When Ni12AlSb3 [P4/mmm] is calculated with r²SCAN, the bare Drude plasma energy is 2.69 eV, the minimum Drude plasma frequency over polarization directions is 2.08 eV, the position of the lowest plasmon resonance is 17.33 eV, the plasmonic quality factor −ε1/ε2 at 633 nm is 0.54, the percentage of solar radiation absorbed by an opaque slab is 38 % and the daylight transmittance of a 10 nm film is 26 %.
We ran r²SCAN on LaAu2Sn2 [P21/m] and found that its bare Drude plasma energy is 3.86 eV, its minimum Drude plasma frequency over polarization directions is 3.55 eV, its position of the lowest plasmon resonance is 11.84 eV, its percentage of solar radiation absorbed by an opaque slab is 41 %, its daylight transmittance of a 10 nm film is 21 % and its energy width ΔE of the hyperbolic window is 0.00 eV.
When Ti3Pd4 [R-3] is calculated with r²SCAN, the bare Drude plasma energy is 2.50 eV, the minimum Drude plasma frequency over polarization directions is 2.19 eV, the position of the lowest plasmon resonance is 10.29 eV, the percentage of solar radiation absorbed by an opaque slab is 44 %, the daylight transmittance of a 10 nm film is 24 % and the energy width ΔE of the hyperbolic window is 0.00 eV.
When CuIn4 [I4/mmm] is calculated with r²SCAN, the bare Drude plasma energy is 7.48 eV, the minimum Drude plasma frequency over polarization directions is 6.72 eV, the position of the lowest plasmon resonance is 11.52 eV, the plasmonic quality factor −ε1/ε2 at 633 nm is 1.5, the percentage of solar radiation absorbed by an opaque slab is 17 % and the daylight transmittance of a 10 nm film is 16 %.
When SrRh4Sb2 [#136] is calculated with r²SCAN, the bare Drude plasma energy is 3.56 eV, the minimum Drude plasma frequency over polarization directions is 2.50 eV, the position of the lowest plasmon resonance is 14.13 eV, the plasmonic quality factor −ε1/ε2 at 633 nm is 0.31, the percentage of solar radiation absorbed by an opaque slab is 39 % and the daylight transmittance of a 10 nm film is 23 %.
When ScHf2CuAu2Zn3 [#38] is calculated with r²SCAN, the bare Drude plasma energy is 3.56 eV, the minimum Drude plasma frequency over polarization directions is 1.93 eV, the position of the lowest plasmon resonance is 13.20 eV, the plasmonic quality factor −ε1/ε2 at 633 nm is 0.10, the percentage of solar radiation absorbed by an opaque slab is 42 % and the daylight transmittance of a 10 nm film is 22 %.
We ran r²SCAN on Sr3Rh4Sb4 [Immm] and found that its bare Drude plasma energy is 2.81 eV, its minimum Drude plasma frequency over polarization directions is 1.97 eV, its position of the lowest plasmon resonance is 13.40 eV, its plasmonic quality factor −ε1/ε2 at 633 nm is 0.20, its percentage of solar radiation absorbed by an opaque slab is 49 % and its daylight transmittance of a 10 nm film is 41 %.
We ran r²SCAN on W3Al2GeSi3 [#5] and found that its bare Drude plasma energy is 2.85 eV, its minimum Drude plasma frequency over polarization directions is 2.33 eV, its position of the lowest plasmon resonance is 21.37 eV, its percentage of solar radiation absorbed by an opaque slab is 55 %, its daylight transmittance of a 10 nm film is 21 % and its energy width ΔE of the hyperbolic window is 0.00 eV.